First-principles data

When the rubidium cobalt fluoride RbCoF<sub>6</sub> (space group R-3m, #166) (in the RbIrF<sub>6</sub> lattice) is calculated with SCAN+rVV10, the net spin moment is 0.25 μB/atom.
We ran r2SCAN meta-GGA on the strontium oxide SrO<sub>3</sub> (space group Aea2, #41) (P = 10 GPa) and found that its distance from strontium to the furthest atom in its first coordination sphere is 3.294 Å and its ΔV/V is -11.54 %.